DFT results

Cs₂Cu₄ClF₁₁ (space group P2/c) was studied in r2SCAN, where its formation energy equals -2.03 eV per atom.
Within r2SCAN, KBiP2O7 (space group P21/c) is found to have a formation energy of -2.25 eV per atom.
Pa₃U (space group I4/mmm) was studied in PBE, where its formation energy equals 0.09 eV per atom.
Within r2SCAN, Tm2AgGe3 (space group P6/mmm) is found to have a formation energy of -0.52 eV per atom.
K₂Pt₅Br₁₂ (space group P1̄) was studied in r2SCAN+rVV10, where its formation energy equals -0.58 eV per atom.
Within HSEsol, Rb2CuSb (space group Cmme) is found to have a formation energy of -0.31 eV per atom.
Sc₄Hf₃Os₅ (space group P4/mmm) was studied in r2SCAN, where its formation energy equals -0.51 eV per atom.
Li₂Rh₄Sn₃ (space group R3̄m) was studied in r2SCAN, where its formation energy equals -0.51 eV per atom.
Ti2W3Si3 (space group P63/mcm) was studied in r2SCAN, where its formation energy equals -0.44 eV per atom.
lanthanum bismuthide (LaBi) (space group P4/mmm) (no spin) was studied in r2SCAN, where its formation energy equals -1.04 eV per atom. Measurements on LaBi (NaCl type, Fm-3m) find a formation enthalpy of -53 kcal/mol.
NiCr(BO₃)₂ (space group R3̄) was studied in r2SCAN+U, where its formation energy equals -2.18 eV per atom.
Within PBE, Cs₂NaBi (space group Cmcm) is found to have a formation energy of -0.38 eV per atom.
Within PBE, Fe₃Sn (space group Fm3̄m) is found to have a formation energy of 0.09 eV per atom.
Within r2SCAN, RbNbOCl4 (space group P4) is found to have a formation energy of -2.05 eV per atom.
TlSiI₃ (space group R3c) was studied in r2SCAN, where its formation energy equals -0.33 eV per atom.
SrFe₂O₄ (space group Cc) was studied in r2SCAN, where its formation energy equals -2.15 eV per atom.
1T-vanadium(II) chloride was studied in r2SCAN+rVV10, where its formation energy equals -1.77 eV per atom. In the lab, it shows a formation enthalpy of -110 kcal/mol (CdI2 type, 298 K).
Within r2SCAN+U, Ba₂VO₂(PO₄) (space group Cmcm) is found to have a formation energy of -2.88 eV per atom.
Ag₂TeS₄ (space group C2) was studied in PBE, where its formation energy equals 0.01 eV per atom.
Within r2SCAN+rVV10, Pb₇Br₂Cl₁₂ (space group P6̄) is found to have a formation energy of -1.37 eV per atom.
Within r2SCAN, RbInGa₂ (space group C2) is found to have a formation energy of -0.23 eV per atom.
TiTcSi2 (space group Pmc21) was studied in r2SCAN, where its formation energy equals -0.56 eV per atom.
Lu6MnSb2 (space group P-62m) was studied in r2SCAN, where its formation energy equals -0.61 eV per atom.
BaPtIn2 (space group Cmcm) was studied in r2SCAN, where its formation energy equals -0.78 eV per atom.